| crystal | system | method | remark | principal value of A(²⁵Mg) with the lowest magnitude [MHz] | principal value of A(²⁵Mg) with the second-largest magnitude [MHz] | principal value of A(²⁵Mg) with the greatest magnitude [MHz] |
|---|---|---|---|---|---|---|
| θ-alumina | defect pair of Mg at the Al position and Si at the Al position (MgAl–SiAl), charge +1, spin 1/2, on the Al site with 4 O at a mean 1.77 Å and the Al site with 6 O at a mean 1.93 Å, about C1 symmetry, nucleus: Mg with 6 O at 1.98 to 2.12 Å, part of the defect, 2.12 Å from the atom with the most spin | HSE06 hybrid DFT | HSE06, which gave the structure, may spread the hole too far; the isotropic part lacks core polarization | 1.12 | 1.85 | 1.86 |
| magnesium oxide (MgO) | defect pair of Sc at the Mg position and a Mg-site vacancy (ScMg–VMg), charge +2, spin 3/2, about C2v symmetry, nucleus: Mg with 6 O at 2.01 to 2.24 Å, 2.24 Å from the atom with the most spin, mean of 2 alike | HSE06 hybrid DFT | the isotropic part lacks core polarization | 1.35 | 2.16 | 2.17 |